Calculated properties

[DFT (LDA)] TaNbCo₂Si₂ (P4̄m2, #115): formation energy referenced to the F4̄3m phases of NbCoSi and TaCoSi = -0.291 meV atom⁻¹